DFT results

1. AgGeI₃ [P3m1, no. 156]: r2SCAN+D4 cell volume per atom 35.8 Å³/atom